We ran WC on LuNbO4 (F-43m) (remark: doubtful) and found that its directional harmonic mean hole mass ⟨1/m_h*⟩⁻¹ is 1.797 m0.

When PtPdSi4 (P4/mmm) (pressurized to 15 GPa) is calculated with HSE06, the lowest optical phonon frequency at Γ (imaginary shown as negative) is 84.59 cm-1.

When YMoO3 (Pnma) is calculated with PBEsol (remark: not the ground state), the total magnetic moment per atom is 0.15 Bohr magnetons per atom.

We ran r2SCAN on YHOSe (P2_1/m) and found that its volume is 16.8 Å³ per atom.